First-principles data

With r2SCAN, we obtain for SiGe7 [P-4m2] (at 3 GPa) a directionally averaged hole effective mass (harmonic mean) of 0.104 m₀.
Calculations on hexagonal Na<sub>3</sub>Ba<sub>3</sub>Sb<sub>2</sub>Bi [P-62m] with r2SCAN yield a directionally averaged hole effective mass (harmonic mean) of 0.274 m₀, an isotropic shear modulus μ (Hill approximation) of 19.55 GPa, a Young's modulus (Voigt–Reuss–Hill average) of 47.44 GPa, a single-crystal elastic constant C11 of 47.44 GPa and a single-crystal elastic constant C12 of 13.77 GPa.
Calculations on triclinic SnSiGeO<sub>6</sub> [P1] (+2.4% (010) biaxial strain) with PBEsol (remark: doubtful) yield a directionally averaged hole effective mass (harmonic mean) of 5.053 m₀.
With GFN1-xTB (tight binding), we obtain for 3C-SiC [F-43m] (+1% biaxial strain in the (111) plane) a directionally averaged hole effective mass (harmonic mean) of 0.767 m₀, an energy relative to the unstrained structure of 3.416 meV atom⁻¹ and a mean in-plane normal stress in the tension-positive convention of 4.763 GPa. As measured, unstrained SiC (3C, F-43m) has a hole mass of 0.45 m_e.